First-principles data

Within r2SCAN+U, Pb2CrF7 (P21/c) is found to have a hole mass (at 12° from [10−1]) of 4.0 m_e, a hole mass (at 18° from [101]) of 7.5 m_e and a hole mass (along b) of 11 m_e.
As2TeSe2 (R3m) was studied in r2SCAN+rVV10, where its hole mass (in the ab plane) equals 0.37 m_e and its hole mass (along c) equals 0.32 m_e.
YSc2NpO8 (No. 65) was studied in r2SCAN, where its hole mass (along b) equals 0.51 m_e, its hole mass (along c) equals 3.6 m_e and its hole mass (along a) equals 25 m_e.
VIrP (Pnma) was studied in r2SCAN, where its hole mass (along a) equals 0.62 m_e, its hole mass (along c) equals 1.6 m_e and its hole mass (along b) equals 1.8 m_e.
ZnFeI4 (No. 82) was studied in r2SCAN+U+rVV10, where its hole mass (in the ab plane) equals 2.7 m_e and its hole mass (along c) equals 1.5 m_e.
Within r2SCAN+rVV10, Na2PuTe3 (C2/m) is found to have a hole mass (along b) of 2.6 m_e, a hole mass (at 2° from a) of 3.5 m_e and a hole mass (at 2° from the normal to the ab plane) of 17 m_e.
C3H3AgN2 (No. 61) was studied in r2SCAN+rVV10, where its hole mass (along a) equals 2.8 m_e and its hole mass (along b) equals 3.0 m_e.
RbCdAsF6 (P312) was studied in r2SCAN, where its hole mass (in the ab plane) equals 7.5 m_e.